Formula, System, Method, Mo(central)–N(leaving) Wiberg index, IAO atomic charge at the Mo centre [e], IAO partial charge of the leaving nitrogen atom [e]
second intermediate in the aqueous cleavage of the Mo-N bond of MoO2(OH)-NHMoO2OH (a cluster model of the oxidised surface of a nitride of Mo) by HO2⁻ (keeping its O-O bond), "3 further explicit waters, etchant at 1 mol/L, a path on which the metal first binds the new group; at this point: with the bond whole and a new group other than water on the metal", ωB97M-V/SMD//B3LYP-D4, 0.53, 1.84, -0.93